δ-Y2S3 in P21/m was studied in r²SCAN, where its highest polar longitudinal frequency equals 365 cm-1. monoclinic FeOSe in P2₁/c was studied in r2SCAN+U and HSE06, where its highest polar longitudinal frequency equals 564 cm-1. tetragonal Na₃AuO₂ in P4₂/mnm was studied in r²SCAN, where its highest polar longitudinal frequency equals 619 cm-1. Within r2SCAN and HSE06, hexagonal La₃NiInS₇ in P6₃ is found to have a highest polar longitudinal frequency of 370 cm-1.